DFT-HSE06 predicts that AsGeMgSb in P1 has a calculated band-gap energy of 0.00 eV. DFT-HSE06 predicts that Nb3Ru in Pm-3n (-0.5% uniaxial strain along [111]) has a calculated band-gap energy of 0.00 eV. rMGGAC gives Ga2Se7Si2 in C2/m a calculated band-gap energy of 0.64 eV. DFT-HSE06 gives AsH4K in C2 a calculated band-gap energy of 2.84 eV.